Calculated properties

With CCSD(T)//ωB97X-D3(BJ), we obtain for the gas-phase dissociation NiCl2(SMe2) → NiCl(SMe2) + Cl (remark: not checked against measurements) a D_0 of 3.07 eV. With TASK, we obtain for C replacing O, plus added H, near the interface of an amorphous HfO₂ layer on amorphous InGaZn₄O₇ (0.2 angstroms inside the HfO₂ (amorphous) from interface 1) (remark: one site in one model; the glass itself may hold the carrier; the passivant doesn't stay bonded at the defect; includes a wider rearrangement of the stack; the same calculation in HSE06 missed its lab check) a Fermi level above the amorphous InGaZn₄O₇ VBM at which charge states +5 and +1 have equal formation energy of 2.04 eV. With DFT (r2SCAN), we obtain for an O atom (bonded to 2 Ga and 1 Zn; to 2 Ga and 2 Zn without the defect; 2.79 Å from the defect) at an O vacancy holding two H (charge 0; as two H on metals; the missing O was bonded to 2 Ga and 1 Zn; nearest metals Ga at 1.8 Å, Zn at 2.0 Å, Ga at 2.8 Å, Zn at 3.2 Å and Zn at 3.3 Å) in amorphous GaZnO_x (Ga/Zn = 1/5) (remark: not checked against measurements; a learned potential made the glass; includes a lasting rearrangement of the glass; with the core hole its sign may differ) an O 1s XPS binding energy shift (initial-state approximation) referenced to the mean of all O sites in the defect-free film of 0.61 eV and an initial-state O 1s core-level binding energy shift relative to the same atom in the defect-free structure of 0.14 eV. Calculations on a pair made of a missing oxygen atom and strontium substituting for hafnium in monoclinic hafnia (charge -1, spin 1/2, on the O site with 3 Hf at a mean 2.08 Å, about C1 symmetry, nucleus: Hf with 7 O at 2.03 to 2.25 Å, 3.52 Å from the atom with the most spin) with hybrid DFT (HSE06) yield a local spin population from Voronoi analysis of 0.006 electrons and a d contribution to the site's PAW-sphere spin magnetisation of 0.004 electrons. Calculations on polar o-ZrO₂ with 12.5% of the cations replaced by Y and 3.12% of the O sites left vacant as compensation (εxx = εyy = -2% referred to the polar phase's (001) plane, this phase's own lowest-energy orientation, one SQS realization, Zr₂₈Y₄O₆₂) with r2SCAN+rVV10 yield a mean Bader charge on Y atoms of 2.25 e, a mean Bader charge on Zr atoms of 2.67 e and a mean Bader charge on O atoms of -1.35 e. With rev-vdW-DF2, we obtain for the surface reaction NH₂* + O* → NH* + OH* on an Al/Cu-terminated η2-CuAl(001) slab in the b < c < a axis setting (remark: not checked against measurements) a ΔE of reaction with adsorbates at infinite separation of 0.78 eV. With hybrid DFT (HSE06), we obtain for interstitial carbon near the 4H-SiC(0001)/Al₂O₃ interface (interface 2, 4H-SiC(000-1) (C face) against a-Al₂O₃, site 0.5 Å into the Al₂O₃, nearest neighbours 1 C + 3 Si for charge +2 and 2 Al + 1 C + 1 Si for charge -4) (remark: one site in one model; includes a wider rearrangement of the stack; its depth differs with its charge; this method missed its lab check) a spacing of the (q/q−1) and (q+1/q) charge transition levels, U_eff = ε(q/q−1) − ε(q+1/q), at q = +1 of -0.48 eV. Calculations on an In atom (bonded to 6 O; 2.36 Å from the defect) at interstitial H (charge -1; as a hydroxyl; nearest metals In at 2.3 Å, In at 2.4 Å, In at 2.7 Å, In at 2.9 Å and In at 2.9 Å) in amorphous InGaO_x (In/Ga = 3/1) with DFT (r2SCAN) (remark: not checked against measurements; a learned potential made the glass; metals trap two of the electrons, and in HSE06 such forms are almost never as stable as charge +1; without the cell's charged background, about 0.2 eV higher per unit of positive charge; with the core hole its sign may differ) yield an In 1s XPS binding energy shift (initial-state approximation) referenced to the mean of all In sites in the defect-free film of 0.06 eV and an initial-state In 1s core-level binding energy shift relative to the same atom in the defect-free structure of 0.03 eV. With HSE06-D3//r2SCAN+rVV10, we obtain for PH₃ adsorbate on zinc-blende ZnS(110) carrying one H₂S per outermost Zn, a third of them dissociated (SH + H) (intact molecule, surface coverage 0.82 nm^-2) (remark: not checked against measurements) an Ead (negative values indicate attraction to the surface) of -0.38 eV. Calculations on 2H-WSe2 (P63/mmc) with Sb on 2.08% of the Se sites (6.7×10²⁰ cm⁻³) (bulk layered crystal, periodic array of neutral dopants, at the undoped r2SCAN+rVV10 lattice, no spin-orbit coupling) with LAK on r2SCAN+rVV10 geometries (remark: not checked against measurements) yield a number of valence-band holes per acceptor of 1. Calculations on the reaction TiI4* → TiI3* + I* on C54-TiSi2(131) with non-spin-polarized r2SCAN+rVV10//rev-vdW-DF2 (remark: the same calculation in rev-vdW-DF2 missed its lab check; these minima needn't be the lowest) yield an Ea (forward, from the last local minimum before the TS) of 0.008 eV and a reverse barrier height measured from the first local minimum past the saddle point of 0.374 eV. With PBE0-D3(BJ)/SMD//B3LYP-D4, we obtain for the aqueous scission of the germanium–silicon bond in GeH₂(OH)-SiH₃ (a molecular model for SiGe) by HF in the presence of H₃O⁺ (direct reaction with 1 M pre-associated etchant without forming an adduct, 3 extra explicit solvent waters) (remark: this method missed its lab check; the change with temperature is unreliable; ωB97M-V's barriers for Ge and SiGe are far above those from measured etch rates) a log10 of the Eyring rate constant per bond (s⁻¹) at 80 °C and 1 M preassociated etchant of -13.1. Calculations on the reaction OH(surface) + 1/2 Cl2(g) → Cl(surface) + 1/2 O2(g) + 1/2 H2(g) on hydroxylated m-ZrO₂(001) (7.5 bridging OH nm⁻²) after exchange of 0.9 OH nm⁻² for Cl (surface area of 1.07 nm² per cell) with rev-vdW-DF2//r2SCAN+rVV10 (remark: not checked against measurements) yield a ΔEr averaged over coverage from 0 to this value of 1.57 eV. With transition-state theory on RPBE with r2SCAN+rVV10's prefactor, we obtain for a lone H ad-atom on Os(0001) (remark: the same calculation in r2SCAN+rVV10 missed its lab check on barriers; only a scale, as the barrier is under 3 kT) a hopping rate per path in the easiest direction at 250 °C of 1.7e+12 s⁻¹ and a hopping rate per path in the easiest direction at 400 °C of 2.9e+12 s⁻¹. Calculations on rhenium substituting for indium in cubic indium(III) oxide (In sublattice position coordinated by 6 O atoms, mean separation 2.19 Å, total spin magnetization 0 μB (charge state +4), 1 μB (charge state +3)) with hybrid DFT (HSE06) (remark: such values missed their lab check) yield a spectral width of the emission at T = 0 K (e⁻ capture, initial q = +4) of 0.47 eV. With PBEsol on r2SCAN geometries, we obtain for Be migration by the vacancy mechanism in NbN in P-6m2 (on N's site, paired with a vacancy of N) (remark: not checked against measurements; activation energies built on it missed their lab check) a migration energy in the (001) plane of 3.04 eV, an upper bound on the barrier to 3D long-range migration, Em of 5.72 eV and a peak energy of the highest impurity–vacancy exchange step, measured from the most strongly bound impurity–vacancy pair of 0.68 eV.